First-principles data

Formula & Space group & Functional & Result \\
\hline
Nb$_3$Mn$_8$Ga & P3m1, #156 & DFT-r2SCAN & Nb 4d electron count per atom (filled states) 4.4; centroid of the occupied Nb 4d PDOS (E$_F$ = 0) -2.13 eV; Mn 3d electron count per atom (filled states) 5.7; centroid of the occupied Mn 3d PDOS (E$_F$ = 0) -2.84 eV; Ga 4s electron count per atom (filled states) 1.2; centroid of the occupied Ga 4s PDOS (E$_F$ = 0) -7.12 eV \\
La$_3$PdC & C2/m, #12 & DFT-r2SCAN & C 2p electron count per atom (filled states) 3.1; centroid of the occupied C 2p PDOS (E$_F$ = 0) -1.83 eV \\
KMnBi & P4/nmm, #129 & r²SCAN+rVV10 & K 3p electron count per atom (filled states) 6.0; potassium 3p band centre (filled states only, valence band top at zero) -14.84 eV; Mn 3d electron count per atom (filled states) 5.4; manganese 3d band centre (filled states only, valence band top at zero) -3.30 eV; Bi 6s electron count per atom (filled states) 1.8; bismuth 6s band centre (filled states only, valence band top at zero) -10.46 eV \\
Co(BC$_4$N$_4$)$_2$·2H$_2$O & C2, #5 & r²SCAN+rVV10 & O 2p electron count per atom (filled states) 5.1; oxygen 2p band centre (filled states only, valence band top at zero) -4.87 eV; N 2p electron count per atom (filled states) 3.5; nitrogen 2p band centre (filled states only, valence band top at zero) -4.18 eV; H 1s electron count per atom (filled states) 0.4; hydrogen 1s band centre (filled states only, valence band top at zero) -8.13 eV \\
FePt$_4$CuGa$_2$ & P4/mmm, #123 & DFT-r2SCAN & Fe 3d electron count per atom (filled states) 6.5; centroid of the occupied Fe 3d PDOS (E$_F$ = 0) -3.73 eV; Pt 5d electron count per atom (filled states) 9.1; centroid of the occupied Pt 5d PDOS (E$_F$ = 0) -3.74 eV; Cu 3d electron count per atom (filled states) 9.7; centroid of the occupied Cu 3d PDOS (E$_F$ = 0) -2.64 eV \\
Na2Ca3PaTe6 & C2/m & r²SCAN+rVV10 & Pa 6d electron count per atom (filled states) 2.5; Pa 5f electron count per atom (filled states) 1.9; protactinium 5f band centre (filled states only, valence band top at zero) -0.70 eV; Te 5s electron count per atom (filled states) 1.8; tellurium 5s band centre (filled states only, valence band top at zero) -10.72 eV; Te 5p electron count per atom (filled states) 5.0 \\
Na$_{21}$Ba$_{14}$CaN$_6$ & C2/m, #12 & DFT-r2SCAN & Ba 5p electron count per atom (filled states) 6.0; centroid of the occupied Ba 5p PDOS (E$_F$ = 0) -14.09 eV; N 2p electron count per atom (filled states) 4.7; centroid of the occupied N 2p PDOS (E$_F$ = 0) -2.00 eV \\
La$_4$RhPSe$_2$ & P2/m, #10 & r²SCAN+rVV10 & La 5d electron count per atom (filled states) 2.0; centroid of the occupied La 5d PDOS (E$_F$ = 0) -2.85 eV; La 4f electron count per atom (filled states) 0.2; centroid of the occupied La 4f PDOS (E$_F$ = 0) -2.36 eV; Rh 4d electron count per atom (filled states) 8.4; centroid of the occupied Rh 4d PDOS (E$_F$ = 0) -2.57 eV \\
TlPbHgCl$_5$ & C2/c, #15 & r²SCAN+rVV10 & Tl 6s electron count per atom (filled states) 2.0; thallium 6s band centre (filled states only, valence band top at zero) -2.97 eV; Tl 6p electron count per atom (filled states) 0.7; Pb 6s electron count per atom (filled states) 2.0; lead 6s band centre (filled states only, valence band top at zero) -5.83 eV; Pb 6p electron count per atom (filled states) 1.2 \\
ScZnGa2 & Cmcm & DFT-r2SCAN & Sc 3d electron count per atom (filled states) 2.0; centroid of the occupied Sc 3d PDOS (E$_F$ = 0) -1.92 eV; Zn 3d electron count per atom (filled states) 9.9; centroid of the occupied Zn 3d PDOS (E$_F$ = 0) -7.93 eV; Ga 4s electron count per atom (filled states) 1.2; centroid of the occupied Ga 4s PDOS (E$_F$ = 0) -6.91 eV \\
LuPb4Sb3O13 & R3m & DFT-r2SCAN & Pb 6s electron count per atom (filled states) 1.8; lead 6s band centre (filled states only, valence band top at zero) -5.48 eV; Pb 6p electron count per atom (filled states) 1.0; lead 6p band centre (filled states only, valence band top at zero) -2.95 eV; Lu 5d electron count per atom (filled states) 1.2; lutetium 5d band centre (filled states only, valence band top at zero) -3.10 eV \\
Hf$_2$Pd$_9$Te & P4/mmm, #123 & DFT-r2SCAN & Hf 5d electron count per atom (filled states) 2.7; centroid of the occupied Hf 5d PDOS (E$_F$ = 0) -3.34 eV; Pd 4d electron count per atom (filled states) 9.3; centroid of the occupied Pd 4d PDOS (E$_F$ = 0) -3.07 eV; Te 5s electron count per atom (filled states) 1.8; centroid of the occupied Te 5s PDOS (E$_F$ = 0) -12.17 eV \\